First-principles data

Calculations on an iron-on-titanium substitution (Fe_Ti) in BaO6SrTi2 [#107] (on 1 of 6 sublattice sites) with PBEsol (remark: doubtful: the moment doesn't fit the electron count, so bands are partly filled on this k-mesh) yield a net μ_spin per cell of 2.127 μ_B and a highest spin magnetic moment among all atomic sites of 1.763 μ_B.
With PBEsol, we obtain for a neutral Ba vacancy (site 1 of 3) in Ba3CdF8 [Pm] (24-atom cell) a net μ_spin per cell of 2 μ_B and a highest spin magnetic moment among all atomic sites of 0.397 μ_B.
With HSE06+D3(BJ)-ATM, we obtain for a neutral arsenic vacancy defect (Vac_As) (site 2 of 4) in Al5As6Ga [#25] (24 atoms per supercell) (remark: doubtful) a net μ_spin per cell of 0.500 μ_B and a highest spin magnetic moment among all atomic sites of 0.054 μ_B.
Calculations on a manganese-on-magnesium substitution (Mn_Mg) in Br6Mg2V [#162] (on 1 of 6 sublattice sites) with PBEsol yield a net μ_spin per cell of 14 μ_B and a highest spin magnetic moment among all atomic sites of 4.357 μ_B.
With r2SCAN, we obtain for a neutral B vacancy in cristobalite-type BPO4 [I-4] (48-atom cell) a net μ_spin per cell of 3 μ_B and a highest spin magnetic moment among all atomic sites of 0.462 μ_B.
Calculations on Pb substituting for Ga in AlGaN2 [P3m1] (1 in 9) with LDA yield a net μ_spin per cell of 0.926 μ_B and a highest spin magnetic moment among all atomic sites of 0.131 μ_B.
With PBE, we obtain for Nb substituting for Ti (site 5 of 6) in Ti3N2O3 [Cm] (16.7% Nb) (remark: doubtful) a net μ_spin per cell of 0.273 μ_B and a highest spin magnetic moment among all atomic sites of 0.071 μ_B.
With r2SCAN+D3(BJ), we obtain for N substituting for O (3-fold site) in ScHO2 [Cmc21] (12.5% N) a net μ_spin per cell of 1 μ_B.
With r2SCAN, we obtain for Al substituting for Ge in GeSi2N4 [I-42d] (1 in 4) a net μ_spin per cell of 1 μ_B and a highest spin magnetic moment among all atomic sites of 0.065 μ_B.
With PBE0, we obtain for an antimony-on-tungsten substitution (Sb_W) in MoSe4W [#187] (on 1 of 4 sublattice sites) a net μ_spin per cell of 1 μ_B and a highest spin magnetic moment among all atomic sites of 0.309 μ_B.
Calculations on Al substituting for Ge (site 3 of 3) in Ge3Si3N8 [Pm] (16.7% Al) with r2SCAN (remark: doubtful: the moment doesn't fit the electron count, so bands are partly filled on this k-mesh) yield a net μ_spin per cell of 0.768 μ_B and a highest spin magnetic moment among all atomic sites of 0.115 μ_B.
Calculations on a neutral oxygen vacancy defect (Vac_O) in a sheet of OTl2 (36 atoms per supercell) with PBEsol (remark: doubtful: the moment doesn't fit the electron count, so bands are partly filled on this k-mesh) yield a net μ_spin per cell of 1 μ_B and a highest spin magnetic moment among all atomic sites of 0.026 μ_B.
With PBE, we obtain for a neutral chlorine vacancy defect (Vac_Cl) in Ba2ClCuO2 [#166] (24 atoms per supercell) (remark: doubtful) a net μ_spin per cell of 0.000 μ_B and a highest spin magnetic moment among all atomic sites of 0.000 μ_B.
With r2SCAN, we obtain for a neutral nitrogen vacancy defect (Vac_N) (site 4 of 4) in Al5InN6 [#146] (24 atoms per supercell) a net μ_spin per cell of 0.968 μ_B and a highest spin magnetic moment among all atomic sites of 0.056 μ_B.
Calculations on a neutral F interstitial in LiLa4CuO8 [Cmmm] (28-atom cell) with LDA+U yield a net μ_spin per cell of 1 μ_B and a highest spin magnetic moment among all atomic sites of 0.141 μ_B.
Calculations on a neutral arsenic antisite on the sulfur site (As_S) (next to 1 P) in AsNa6PS8 [#81] (32 atoms per supercell) with PBEsol yield a net μ_spin per cell of 0.999 μ_B and a highest spin magnetic moment among all atomic sites of 0.315 μ_B.